DFT results

formula; space group; case; method; remark; highest zone-center phonon frequency [cm-1]
ordered PbSe0.75S0.25; No. 8; in the Sn4Se3S lattice; r2SCAN; without LO-TO splitting; 277
TiSn2Se6; No. 12; uniaxial [010] strain of -1.2%; r2SCAN+D3(BJ); without LO-TO splitting; 275
BaCu2AlS4; No. 121; -; PBEsol; without LO-TO splitting; 447
Cs2Na2OAt2; No. 139; -; SG4; without LO-TO splitting; 289
Cu3Sn; No. 194; -; HSE06; without LO-TO splitting; 204
ZrSe2I2; No. 12; (001) in-plane biaxial strain of +1%; rVV10; without LO-TO splitting; 292
MgCaScIn; No. 216; -; AM05; without LO-TO splitting; 231
TaZr2Mo5; I4/mmm; -; r2SCAN; without LO-TO splitting; 238
Ba3Au2Zn2As4; No. 164; uniaxial [1-100] strain of -1.5%; r2SCAN; without LO-TO splitting; 201
Lu3ZrO; No. 221; -; LDA; without LO-TO splitting; 358
NaAlSe2S; No. 8; -; PET-OMAD-S (machine-learned potential); without LO-TO splitting; 432
NbSi3C3Sn; No. 6; -; PET-OMAD-S (machine-learned potential); without LO-TO splitting; 865
Pb3Sn2Se4Te; R3m; +2.25% shear strain between [0001] and [1-100]; PBEsol; without LO-TO splitting; 151
NiAlP; F-43m; -; AM05; without LO-TO splitting; 324
Mg2CuAlSe4; I-42m; +1.5% biaxial strain in the (100) plane; PBEsol; without LO-TO splitting; 341
MgI2; No. 122; -; PBEsol; without LO-TO splitting; 265
Ga3Al3P4As2; No. 25; -; PET-MAD-S 1.6 (machine-learned potential); without LO-TO splitting; 447
BaSrGe; No. 216; -; AM05; without LO-TO splitting; 112
Ca3Sb2S4Te2; No. 166; (0001) in-plane biaxial strain of +1.5%; HSE06+D3(BJ); without LO-TO splitting; 322
Ti4AgAl3; No. 139; -; HSE06; without LO-TO splitting; 346
LaPdCuZn; No. 160; -3.6% equibiaxial strain in (11-20), other strain components zero; HSE06; without LO-TO splitting; 215
MgY4Se7; No. 8; uniaxial [010] strain of +2%; r2SCAN; "doubtful: the cells may differ in a second way, such as a distortion that only some of them made, so their differences needn't come from the stated change; without LO-TO splitting"; 242
antifluorite Mg2C; -; (110) in-plane biaxial strain of +0.75%; r2SCAN+D4; without LO-TO splitting; 421
Y3Ru2Cu; No. 123; -; PET-OMat-S (machine-learned potential); without LO-TO splitting; 200